Computed values

* Pca2_1 HfO₂ (001) slab in vacuum (6 cation layers), bulk polarization along c, 1×2 supercell (52 Å²) containing 1 Be in place of Hf in the central layers and 1 O vacancy, with 2 OH⁻ bound to the positive termination and as many H⁺ to the negative: r2SCAN+rVV10 (remark: not checked against measurements; the doped film is only metastable) solution energy (taking up wurtzite BeO and giving off monoclinic HfO2) 2.240 eV per Be